Simulation summary

Task: estimate the PBEsol result for a slab cut parallel to the (001) plane of CuZr₂ (about 11 Å thick, with Ti for the outermost Zr).
Answer: work function 3.9 eV

Task: estimate the PBE result for La₃Ga [Pm3̄m, cubic].
Answer: volume 30 Å³ per atom

Task: estimate the PBEsol result for a Gaᵢ⁰ center in ordered In₀.₈Ga₀.₂P [Cm, monoclinic] (30-atom cell, from the pure elements) (remark: doubtful).
Answer: defect formation energy 2.3 eV

Task: estimate the PBEsol result for a Bi_Ge center in ordered Ge₀.₁Si₀.₉ [I4̄, tetragonal] (1 in 4).
Answer: substitution energy 1.4 eV

Task: estimate the rev-vdW-DF2 result for ordered Si₀.₅Ge₀.₅(112̄0) [P3m1, trigonal] (6.0 Å film, hydrogen-capped).
Answer: ionization potential 4.9 eV

Q: What does PBE give for the (100) surface of Hf4CN2 [I-4m2] (11.3 Å film)?
A: The density of states within about 0.2 eV of the Fermi level is 0.493 states/eV per atom.

Q: What does LDA give for ordered MgSe₀.₅S₀.₅ [Cm, monoclinic]?
A: The volume is 24 Å³ per atom.

Q: What does MACE-MPA-0 (machine-learned potential) give for ordered PtGe₀.₅Si₀.₅ [P2₁/m, monoclinic]?
A: The volume is 16 Å³ per atom.

Experiment gives SiO2 (amorphous) an electron affinity of 0.9 eV (300 K, approximate).
Task: estimate the PBE result for the (110) face of stishovite (SiO₂) (6.0 Å film).
Answer: electron affinity 4.1 eV

Q: What does PBE give for the (110) surface of TaTiC2 [P4/mmm] (10.9 Å film) (remark: doubtful: it includes the strain energy of another functional's geometry)?
A: The surface energy is 1.5 J/m².

Q: What does r²SCAN+rVV10 give for an As_P⁰ center (site 1 of 3) in Ga₅AlP₃As₃ [P1, triclinic] (36-atom cell, from the pure elements) (remark: doubtful: it includes the strain energy of another functional's geometry)?
A: The defect formation energy is 0.1 eV.

Task: estimate the RPBE result for ordered NiGe₀.₅Si₀.₅(110) [Pmm2, orthorhombic] (4.6 Å film).
Answer: work function 4.6 eV